Calculations on potassium gallium arsenide (K2Ga2As3) in P21/c with LDA yield a harmonic average of the effective mass of holes over crystal directions of 0.350 m₀.